DFT results

Task: estimate the r²SCAN result for N incorporated on the C sublattice next to O in an interstitial position in 4H-SiC (most stable geometry for each charge state) (remark: not checked against measurements).
Answer: lowest principal value of the elastic dipole tensor for q = +1, E_F = E_VBM (positive = expansive) -3.7 eV, intermediate principal component of the defect elastic dipole in charge state +1, Fermi energy at the valence-band maximum, positive for a defect that expands the host 4.3 eV and maximum principal elastic dipole, charge +1, E_F − E_VBM = 0 (positive for expansion) 29.9 eV

Task: estimate the r²SCAN result for H in an interstitial position next to interstitial O in HfO2 (Pca21, no. 29) (most stable geometry for each charge state) (remark: not checked against measurements).
Answer: lowest principal value of the elastic dipole tensor for q = +1, E_F = E_VBM (positive = expansive) 4.1 eV, intermediate principal component of the defect elastic dipole in charge state +1, Fermi energy at the valence-band maximum, positive for a defect that expands the host 10.5 eV and maximum principal elastic dipole, charge +1, E_F − E_VBM = 0 (positive for expansion) 20.1 eV